- Hf3Si3N8 (space group R3), cell parameters taken from Hf3Ge3N8: DFT (PBEsol) average nearest-neighbor distance 1.849 Å, mean distance d_avg of the 4 nearest atoms from the Si site 1.839 Å
- ordered Cd0.5Zn0.5S (space group R3m), cell parameters taken from CdZnSe2: DFT (PBE) average nearest-neighbor distance 2.517 Å, mean distance d_avg of the 4 nearest atoms from the S site 2.582 Å
- Ti2TaMoSi4 (space group Pmm2), under biaxial strain of +1.5% in the (001) plane, other dimensions fixed: DFT (PBE) average nearest-neighbor distance 2.653 Å, shortest Ta–neighbor distance in the first coordination shell 2.698 Å, distance from tantalum to the furthest atom in its first coordination sphere 3.077 Å
- ZrN (space group Fm-3m), cell parameters taken from NbN: DFT (PBE) average nearest-neighbor distance 2.209 Å, mean distance d_avg of the 6 nearest atoms from the Zr site 2.209 Å
- ZrSi2N4 (space group R3m), cell parameters taken from GeSi2N4: DFT (PBEsol) average nearest-neighbor distance 1.801 Å, average distance from the Zr site to the atoms in its nearest-neighbour shell 1.995 Å
- WTiO4 (space group Cmmm), -3% strain along the [100] axis, no transverse cell relaxation: DFT (PBE) average nearest-neighbor distance 1.964 Å, shortest Ti–neighbor distance in the first coordination shell 1.945 Å, distance from titanium to the furthest atom in its first coordination sphere 2.020 Å
- GeInSbS4 (space group R3m), on the lattice of GeBiSbS4: rev-vdW-DF2 average nearest-neighbor distance 2.631 Å, mean distance d_avg of the 6 nearest atoms from the In site 2.698 Å
- monoclinic WO3 (space group P2_1/c), +3.6% shear, axes [100] and [010]: DFT (PBE) average nearest-neighbor distance 1.812 Å, shortest W–neighbor distance in the first coordination shell 1.787 Å, distance from tungsten to the furthest atom in its first coordination sphere 2.153 Å